Compound & Case & Method & Remark & Result \\
\hline
pristine Co(0001) & Mo atom (in C5MoO5; bonded to 5 C and O, and to 2 Co of the surface) of reacted Mo(CO)6 (split into C5MoO5 (on Co) and CO (on Co)), at a coverage of 1.19/nm² & r2SCAN+rVV10 & other products may be lower & shortest bond length Mo-C 1.95 Å; longest bond length Mo-C 2.44 Å; bond length Mo-O 2.28 Å; shortest bond length Mo-Co (to the surface) 2.57 Å; longest bond length Mo-Co (to the surface) 2.60 Å; height above the adsorbate-free surface's top heavy atom 2.3 Å \\
Mo(110), with half a layer of O in threefold hollows (2×1) & Mo atom (in C5MoO5; bonded to 5 C, and to O of the surface) of reacted Mo(CO)6 (split into C5MoO5 (on Mo and O) and CO (on Mo)), coverage 0.89 per nm² & r2SCAN+rVV10 & other products may be lower & shortest bond length Mo-C 2.00 Å; longest bond length Mo-C 2.21 Å; bond length Mo-O (to the surface) 2.14 Å; height above the adsorbate-free surface's top heavy atom 1.5 Å \\